[B3LYP-D4/C-PCM] the intermediate in the aqueous oxidation of the Si-Ge bond of SiF3-Ge(SiH3)3 (a cluster model of SiGe) by H2O2, 3 further explicit waters, etchant at 1 mol/L, multistep oxidation; at this point: adduct: length of the Si–Ge bond to the leaving group = 2.411 Å, new-bond length d(Si–O) = 1.799 Å, angle between the newly bound group and the leaving group at the reaction center = 85 degrees
[PBE0-D3(BJ)//ωB97X-D3(BJ)] the product complex of the gas-phase ligand exchange Ti(CH3)F3 + Al(CH3)3 → Ti(CH3)2F2 + Al(CH3)2F, singlet (remark: not checked against measurements): enthalpy relative to the separated reactants at 298 K = -108.3 kJ mol⁻¹
[PW6B95-D3(BJ)//ωB97X-D3(BJ)] gas-phase abstraction Rh(EtCp)(cod) + CH3 → Rh(cyclo[CH2CH2CHCHCH2CHCHCH])(EtCp) + CH4, cod: 1,5-cyclooctadiene (remark: the same calculation in ωB97M-V missed its lab check on transition metals' reaction enthalpies): ΔH_rxn at 298 K = -81.3 kJ mol⁻¹
[PBE0-D3(BJ)//ωB97X-D3(BJ)] gas-phase ligand exchange between WHCl4 and AlH3 to form WH2Cl3 and AlH2Cl (remark: not checked against measurements; a structure keeps a stray imaginary mode; strong spin-orbit coupling is left out): ΔH_rxn at 298 K = -84.6 kJ mol⁻¹
[r2SCAN+rVV10] hydroxylated monoclinic HfO2(-111), with 2.3 terminal OH and 2.3 bridging OH per nm², W atom (in C12H30N4W; bonded to 4 N, and to 2 O of the surface) of reacted W(NtBu)2(NMe2)2 (turned into C12H31N4OW (with OH from the slab, on Hf and O)), coverage 0.57 per nm² (remark: other products may be lower): distance from W to its nearest bonded N neighbour = 1.75 Å, maximum W–N bond length = 2.17 Å, shortest adsorbate–surface W–O distance = 2.09 Å, longest W–O(surf) bond length = 2.23 Å, height h above the top non-H atom of the adsorbate-free slab = 1.0 Å
[dielectric-dependent range-separated hybrid r2SCAN] substitutional tantalum on the tungsten sublattice of an unsupported 2H-WS2 monolayer at 4% tensile biaxial strain (remark: such values missed their lab check): acceptor level (1-/0) above E_v = 0.85 eV, acceptor level (1-/0) below E_c = 1.06 eV, Fermi-level position of the 0/-1 charge-state transition, with the vacuum level as zero = -5.32 eV
[harmonic transition-state theory on RPBE//rev-vdW-DF2] reaction Ru(Me-amd)2(CO)2* → Ru(CH3NC(CH3)NCH2)(Me-amd)(CO)2* + H* on Al-terminated RuAl(100) precovered with 1.9 CH3CH(CH2)CH3 per nm², 1.61 nm² cell, Me-amd: N,N'-dimethylacetamidinate (remark: may be too fast, as any rise to the separated fragments isn't counted; the reactant is unbound in this method, so this means little): log10 k_fwd (s⁻¹) at 200 °C = 0.6, log10 k_fwd (s⁻¹) at 300 °C = 2.7, log10 k_fwd (s⁻¹) at 400 °C = 4.2
[RPBE on r2SCAN geometries] amorphous WSi2 with one added P atom, relaxed from the largest voids, mean over sites (remark: not checked against measurements; a learned potential made the glass): solution energy relative to bulk P = 0.22 eV
[r2SCAN+rVV10] α-cristobalite SiO2(101) with 2.4 OSiMe3 and 2.4 OH per nm², band of the symmetric Si-C stretch of CH3 bonded to Si (one mode per cell) at the reacting site after the step O-H* + SiMe3(NMe2) → O-SiMe3* + HNMe2, 1.6 nm² cell (remark: not checked against measurements; one of several forms of this termination; the product may have lower forms; less sure, as it couples to atoms that were held): IR intensity per cell with the field normal to the surface = 5.3 km/mol
[ωB97M-V/SMD//B3LYP-D4] bond-breaking attack by aqueous HF, with H3O⁺ present, on the Y–O bond of the Y-silicate model cluster Y(OH)2(H2O)–OSi(OH)3, 3 further explicit waters, etchant at 1 mol/L, its parts already together, a path on which the metal first binds the new group (remark: this method missed its lab check; includes the metal's uptake of water; the metal may hold too few waters; forms with a further bridge, which can be much lower, were left out): ΔG(separated reactants → reactant complex) at 25 °C = -173.3 kJ mol⁻¹, free energy of the Y–F bond-forming transition state TS1 relative to the isolated reactants at 25 °C = -148.4 kJ mol⁻¹, Gibbs free energy change from the separated reactants to the bond-intact intermediate bearing a new non-water ligand on the metal center at 25 °C = -184.6 kJ mol⁻¹, ΔG_TS2 relative to the free reactants (Y-O breaking, T = 25 °C) = -138.4 kJ mol⁻¹, product-complex free energy at 25 °C, referenced to the free reactants = -159.9 kJ mol⁻¹
[r²SCAN] ZnTe (F-43m) with P replacing 1.56% of the Te atoms (2.8×10²⁰ cm⁻³), periodic array of neutral dopants, at the undoped r2SCAN+rVV10 lattice, no spin-orbit coupling (remark: not checked against measurements): energy of the VBM above the Fermi level for the undoped host at the same hole concentration, assuming rigid bands = 0.102 eV, rigid-band density of states at the Fermi level of the undoped host at the same hole concentration = 4.2e+21 per eV per cm³
[ωB97M-V/SMD//B3LYP-D4] the aqueous cleavage of the Si-O bond of Si(CH3)2-O in the ring Si(CH3)2O(SiH2O)2 (a cluster model of a low-k organosilicate) by HF with H3O⁺, 3 further explicit waters, etchant at 1 mol/L, its parts already together, direct path with no adduct (remark: this method missed its lab check): ΔG(separated reactants → reactant complex) at 25 °C = 30.8 kJ mol⁻¹, free-energy barrier from the separated reactants at 25 °C for forming Si–F and breaking Si–O with 3 H transfers = 83.9 kJ mol⁻¹, product-complex free energy at 25 °C, referenced to the free reactants = 0.4 kJ mol⁻¹
[DD-PBE0 on HSE06 geometries] ZrSiO4 (I4_1/amd), Zr vacancy adjacent to a P dopant on a Si site, charge 0, spin 1/2, about C1 symmetry, nucleus: Zr with 8 O at 1.97 to 2.38 Å, 2.38 Å from the atom with the most spin (remark: this charge is never the stable one): ⁹¹Zr quadrupole coupling constant C_Q = -49.4 MHz, site spin magnetisation (Voronoi-cell integration) = -0.009 electrons
[HSE] GaAs, Ga vacancy adjacent to a Sn dopant on a Ga site, charge -1, spin 1/2, about C1 symmetry, nucleus: As with 3 Ga at 2.42 to 2.45 Å, 3.66 Å from the atom with the most spin (remark: probably depends on the cell's size; sensitive to the k-mesh): quadrupole coupling constant e²qQ/h of ⁷⁵As = -50.5 MHz, EFG asymmetry parameter η = 0.16, site spin magnetisation (Voronoi-cell integration) = 0.044 electrons, net s-electron spin within the atom's projector augmented-wave sphere = 0.004 electrons, p-orbital spin population in the atom's PAW sphere = 0.022 electrons, d-projected spin magnetization within the atom's PAW sphere = 0.001 electrons
[r2SCAN+rVV10] antipolar orthorhombic (Pbca) HfO2 with La on 6.25% of the cation sites and compensating vacancies on 1.56% of the O sites, clamped to the polar phase's (111) plane at 0% biaxial strain, in its own lowest orientation, one quasi-random Hf30La2O63 cell: mean Bader charge on La atoms = 2.13 e, mean Bader charge on Hf atoms = 2.73 e, mean Bader charge on O atoms = -1.36 e
[rev-vdW-DF2] reaction Ru(EtCp)(dmpd)* → Ru(CH3C(CH2)CHC(CH2)CH2)(EtCp)* + H* on Ru(10-15) precovered with 1.2 dmpd per nm², 1.69 nm² cell, dmpd: 2,4-dimethylpentadienyl: C–H distance in the transition state, breaking bond = 1.50 Å, magnitude of the imaginary vibrational wavenumber at the saddle point, slab kept rigid = 788 cm⁻¹, net adsorbate charge at the transition state from Bader analysis = -0.67 e, ZPVE correction to the forward barrier height = -0.16 eV
[rev-vdW-DF2] interstitial sulfur just below the silicon-terminated (110) surface of Mo3Si, 1.5 S atoms/nm², most stable site up to 2.15 Å deep (remark: a host atom moved far off its site; metastable, as a structure with a displaced host atom lies lower): signed vertical distance of S above the clean slab's top atoms = -1.14 Å, r(S–nearest Mo) = 2.20 Å, r(S–nearest Si) = 2.39 Å, AIM atomic charge q_S = -1.05 e
[PW6B95-D3(BJ)//ωB97X-D3(BJ)] the reactant complex of the gas-phase insertion Ta(CH3)3Cl2 + SiF2 → Ta(SiClF2)(CH3)3Cl, singlet (remark: not checked against measurements): enthalpy relative to the separated reactants at 298 K = -21.4 kJ mol⁻¹
[harmonic transition-state theory on rev-vdW-DF2] dissociation of adsorbed MoOCl3 into adsorbed MoCl3 and O on H-precovered Mo(110) (10.7 H atoms per nm²), 1.12 nm² cell (remark: this method missed its lab check on clean surfaces' barriers; may be too fast, as any rise to the separated fragments isn't counted): log10 of the reactive uptake coefficient at 300 °C, excluding site blocking by the layer = 0.0
[HSE] AlN, N vacancy adjacent to a Ge dopant on an Al site, charge +1, spin 1/2, about Cs symmetry, nucleus: N with 3 Al at 1.90 to 1.92 Å and 1 Ge at 1.93 Å, 1.93 Å from the atom with the most spin, mean of 2 alike: nitrogen-14 hyperfine interaction tensor eigenvalue closest to zero = 11.9 MHz, nitrogen-14 hyperfine interaction tensor eigenvalue with the middle absolute value = 11.9 MHz, A(¹⁴N) principal value (largest in magnitude) = 19.5 MHz, core-polarization contribution to the ¹⁴N isotropic hyperfine coupling constant = -2.21 MHz
[one-shot HSE06 on r2SCAN+rVV10 orbitals and geometries] polar o-phase (Pca21) ZrO2 (111) film with 5 layers of metal ions and vacuum on both sides, polar axis c, with 4 H2O taken up on each face per 46 Å² cell (remark: this method missed its lab check; some molecules are loosely bound and turn easily; sensitive to the arrangement of H; the k-mesh can miss a band edge): bulk-referenced IP on the negative side of the polarization = 7.17 eV
[LC-ωPBE-D3(BJ)/SMD//B3LYP-D4] Si–Ge bond cleavage in Si(GeH3)(OH)2-GeH3 (a cluster model of SiGe) by HF2⁻ in aqueous solution, 2 further explicit waters, etchant at 1 mol/L, associative path (remark: this method missed its lab check; ωB97M-V's barriers for Ge and SiGe are far above those from measured etch rates): Δ‡G at 25 °C (greatest increase from the reactants or any preceding local minimum) = 58.9 kJ mol⁻¹, log10 of the per-bond transition state theory rate in s⁻¹ at 25 °C in 1 M etchant = 2.5
[PBE0-D3(BJ)//ωB97X-D3(BJ)] the gas-phase reaction MoO2(acac)2 + SiH3NHSiH3 → MoO(N(SiH3)2)(acac)2(OH), second reactant: a molecular model of an imide bridge; surface modeled: silicon nitride; acac: acetylacetonate (remark: not checked against measurements; part of the path wasn't followed, so the barrier may be higher): enthalpic barrier at 298 K from infinitely separated reactants along the singlet reaction path = 112.9 kJ mol⁻¹
[HSE06+rVV10 on r2SCAN+rVV10 geometries] Cd single atom + V_S(top) + V_S(bottom), nearest pair, in free-standing 1T-TiS2 monolayer (remark: the same calculation in r2SCAN+rVV10 missed its lab check; the empty opening is metastable): E_ads at the most favorable site, referenced to the isolated atom, positive for binding = 1.11 eV, energy at the top of the pass-through barrier, relative to the atom far from the sheet = 0.93 eV, relative energy of the deepest site (zero: adatom on pristine sheet) = -0.74 eV, energy change from an adatom on the pristine sheet to the transition state for crossing the sheet = 1.31 eV